Compound	Symmetry	System	Functional	Result
ScAl4N5	P63mc	-	r²SCAN	crystallographic density D_x 3.42 g/cm3; E_hull (compound itself excluded from the hull) 106 meV/atom; cohesive energy 5.87 eV/atom
triclinic In5Os(BO3)6	P-1, No. 2	-	r²SCAN	cell volume per atom 10.3 Å3/atom
tetragonal SmTiGe	P4/nmm, No. 129	(0 0 1) facet	r²SCAN	work function φ 2.67 eV
Cu2MgHfO4	P2/m	-	r²SCAN	cell volume per atom 12.5 Å3/atom
UZrC2	P4/mmm	-	r²SCAN	maximum local magnetic moment 0.71 Bohr magnetons; volume magnetization μ_0M 0.00 T; absolute spin polarisation at the Fermi level 0.00 %; min(E_non-FM) − E_FM -25.3 meV per magnetic atom
trigonal KNi3Si6	P-3m1, No. 164	-	r2SCAN+rVV10	shear modulus 52 GPa; modulus of elasticity in tension 130 GPa
Mn2C	I4/m	-	r²SCAN	cell volume per atom 11.8 Å3/atom
monoclinic Li2TaNbO4	Pm, No. 6	-	r2SCAN+rVV10	bulk modulus B_0 148 GPa